Computed values

When Ge4 Nb1 Ti1 (1 1 0) in F222 (thickness t = 8.6 Å) is calculated with r2SCAN, the density of states within about 0.2 eV of the Fermi energy is 0.646 states/eV per atom.
We ran r2SCAN on a neutral Ir vacancy in IrCu in P4/mmm (32-atom cell, Cu-rich) and found that its formation energy E_f is 0.94 eV.